DFT results

compound; space group; system; functional; remark; result
(110) tetragonal Sc4FeZn3 surface; P4/mmm, #123; thickness t = 4.5 Å; HSE06 hybrid DFT; -; DOS within ~0.2 eV of EF 0.657 states/eV per atom
NaMnCl3; R-3; (10-11) surface, 10.8 Å film; PET-OMat-S (machine-learned potential); -; surface energy γ 0.2 J/m2
beta-ZnC2O4; -; Ga_{Zn} center, 1 in every 6 substituted; r2SCAN+D3(BJ); -; "total spin magnetic moment of the cell 1 Bohr magnetons; largest local magnetic moment (spin contribution) 0.069 Bohr magnetons"
ZrTaN3; Pnma; (100) surface, 8.6 Å film; DFT-LDA; -; ionization potential 5.6 eV
rhombohedral Ga7AlP4As4; R3m, #160; Vac_{As} (q = 0) center (site 3 of 4), 48-atom simulation cell; MS0; -; largest local magnetic moment (spin contribution) 0.116 Bohr magnetons
Pd5PbBi; P4/mmm; -; DFT (PBEsol); -; volume per atom 18 Å^3/atom
monoclinic Ag2SnSbTe4; P2/m, #10; Sn_{Sb} (q = 0) center, 32-atom supercell, referenced to the pure elements; DFT (PBEsol); -; formation energy E_f -0.4 eV
(11-20) rhombohedral BaPdZn2 surface; R3m, #160; thickness t = 8.8 Å; r2SCAN meta-GGA; -; work function 2.9 eV
Pb3Sn2Se2Te3; C2/m; (100) surface, 12.8 Å film; DFT (PBEsol); -; surface energy γ 0.4 J/m2
HfNi2Si2; I4/mmm; Cu substituting for Ni, 25% Cu; HSE06 hybrid DFT; -; DOS within ~0.4 eV of EF 0.298 states/eV per atom
(11-20) rhombohedral Pb2CGe surface; R3m, #160; thickness t = 6.1 Å; r2SCAN meta-GGA; -; DOS within ~0.2 eV of EF 0.294 states/eV per atom
In6GaNAs6; P1; neutral As vacancy (site 4 of 6), 42-atom cell; HSE06 hybrid DFT; -; calculated HOMO-LUMO gap 0.000 eV
Cu2Sn3; P63/mmc; (0001) surface, 6.3 Å film; DFT (PBEsol); -; surface energy γ 0.8 J/m2
Ru3Al2B2; Cmmm; Ga substituting for Al, 1 in 10; r2SCAN+SOC; doubtful: it includes the strain energy of another functional's geometry; substitution energy E_sub 0.9 eV
monoclinic Hf3ZrN2; C2/m, #12; O_{N} center (next to 4 Hf and 2 Zr), 1 in every 12 substituted; r2SCAN meta-GGA; -; "lattice parameter along the a axis 11.80 angstrom; b-axis length 3.241 angstrom; c lattice constant 11.22 angstrom; average bond length at the dopant site (6 nearest neighbors) 2.304 angstrom; per-atom volume change ΔV/V0 -0.162 %"
tetragonal LaV2Si2C; P4/mmm, #123; -; HSE06 hybrid DFT; -; DOS within ~0.4 eV of EF 0.386 states/eV per atom
monoclinic La2Pt6Pd2P; Cm, #8; Vac_{Pt} (q = 0) center (8-fold site), 33-atom simulation cell; DFT (PBEsol); -; DOS within ~0.4 eV of EF 0.488 states/eV per atom
IrIn2; Fm-3m; -; HSE06 hybrid DFT; -; calculated E_gap 0.0 eV
monoclinic ZnIn6P5As2; C2, #5; dopants on nearby sites; r2SCAN meta-GGA; -; "lattice parameter along the a axis 5.895 angstrom; b-axis length 41.39 angstrom; c lattice constant 5.869 angstrom; closest separation of the Zn atom pair 3.943 angstrom"
(010) monoclinic Ti2HfMoC4 surface; C2/m, #12; thickness t = 7.7 Å; r2SCAN+SOC; -; work function 3.8 eV
Po6Bi2As4Se3; C2/m; -; r2SCAN+D3(BJ); -; "theoretical density 8.020 g/cm3; mean nearest-neighbor separation 2.870 angstrom; lattice parameter along the a axis 7.194 angstrom; b-axis length 12.44 angstrom; c lattice constant 10.49 angstrom; β (conventional cell) 102.9 degrees"
tetragonal BaSrAgSbO6; I-4, #82; -; TM; doubtful: the cell and its end members may not have kept one structure; formation energy referenced to the I4/m phases of Ba2AgSbO6 and Sr2AgSbO6 4.426 meV/atom
rhombohedral In2Ga5Sb7; R3m, #160; Vac_{Ga} (q = 0) center (site 4 of 5), 42-atom simulation cell; r2SCAN meta-GGA; doubtful: the moment doesn't fit the electron count, so bands are partly filled on this k-mesh; calculated HOMO-LUMO gap 0.000 eV
tetragonal Al2Se2Te; I4_1md, #109; As_{Se} center, 1 in every 16 substituted; PBEsol+SOC; -; "calculated largest energy gap near the Fermi level 1.744 eV; calculated HOMO-LUMO gap 0.190 eV"
monoclinic Cd2Hg3Zn2Te7; Cm, #8; Bi_{Te} center (site 3 of 7), 1 in every 21 substituted; PET-OMat-S (machine-learned potential); -; substitution energy E_sub 1.3 eV
tetragonal Ba3Nb2S7; I4/mmm, #139; S_{i} (q = 0) center, 24-atom supercell, referenced to the pure elements; rev-vdW-DF2; doubtful: it includes the strain energy of another functional's geometry; formation energy E_f 0.6 eV
tetragonal Rb2TeO4; I4/mmm, #139; Vac_{Rb} (q = 0) center, 35-atom supercell, referenced to the pure elements; DFT (PBEsol); -; formation energy E_f 4.2 eV
SrAgAl2Si; Imm2; (010) surface, 10.9 Å film; DFT-LDA; -; calculated E_gap 0.0 eV
(001) cubic Ni4CuSe8 surface; F-43m, #216; thickness t = 4.9 Å; DFT (PBEsol); -; surface energy γ 0.3 J/m2
rhombohedral Y8CSe3S4; R-3m, #166; Y_{i} (q = 0) center, 32-atom simulation cell; DFT-LDA; -; DOS within ~0.4 eV of EF 0.420 states/eV per atom
orthorhombic Pb2Sn2Se2STe; Amm2, #38; -; TASK; -; effective mass of electrons 0.27 m_e
tetragonal VNbO4; P-42_1m, #113; -; r2SCAN meta-GGA; -; "lattice parameter along the a axis 4.679 angstrom; c lattice constant 6.036 angstrom"